Simulation summary

When orthorhombic Ta₃NbW₂Ag₂ (Pmm2) is calculated with vdW-DF-cx, the DOS near E_F (about ±0.2 eV) is 0.876 states/eV per atom.

We ran WC on rhombohedral KTlBa₂Br₆ (R3) and found that its calculated direct band gap is 4.401 eV.

When cubic CdYAuGa (F-43m) is calculated with rSCAN, the volume per atom is 21 Å^3/atom.

When Ti4TaV3Mn2 (Amm2) is calculated with r²SCAN, the softest optical mode frequency at q = 0 (negative if unstable) is 84.72 1/cm.